Mo(110) surface with a 1/2 ML (2×1) oxygen overlayer in threefold sites, surface Mo atom (bonded to 2 O and 10 Mo, and to Cl of the adsorbate; 1.0 Å below the adsorbate-free surface's top heavy atom) beside reacted AlCl3 (split into AlCl2 (on O) and Cl (on Mo)), 0.89 nm⁻² coverage / RPBE ΔSCF on r2SCAN+rVV10 geometries (remark: its lab check passed, but had no case like this; other products may be lower) / core-level Mo 3d5/2 binding energy (from the Fermi level, calibrated to one measured line) 228.32 eV / core-level Mo 3d5/2 binding-energy shift (relative to the substrate's own line) 0.42 eV